Simulation summary

rhombohedral Ga4AlAs3Sb2 (No. 160) ((10-10) in-plane biaxial strain of +2.4%, no out-of-plane cell relaxation) was studied in HISS, where its calculated bandgap energy equals 0.43 eV.
Within AM05, cubic LiTiRhPb (No. 216) is found to have a calculated bandgap energy of 1.02 eV.
Within DFT (r2SCAN), monoclinic ordered Sn0.25Si0.125Ge0.625 (No. 8) (biaxially strained by +2% in the (001) plane) is found to have a calculated bandgap energy of 0.00 eV.
KLi2As (R-3m) was studied in hybrid DFT (HSE06), where its calculated bandgap energy equals 1.08 eV.
LaPtBiO6 (P312) was studied in HISS, where its calculated bandgap energy equals 3.97 eV.
Within DFT (r2SCAN), trigonal MgBe2Sb2 (No. 164) is found to have a calculated bandgap energy of 0.00 eV.
rhombohedral Sn4PN7 (No. 146) was studied in HLE17, where its calculated bandgap energy equals 0.78 eV.
Within DFT (r2SCAN), tetragonal Sn2C3 (No. 119) (remark: doubtful: the gap is so narrow that the bands may be crossed or inverted) is found to have a calculated bandgap energy of 0.07 eV.